Within G0W0@HSE06, SrB2C2 (space group I4/mcm) (start: HSE06) is found to have a minimum direct G0W0 band gap (HSE06 starting point) of 1.71 eV and a minimum direct gap minus fundamental gap (G0W0 on HSE06) of 0.64 eV.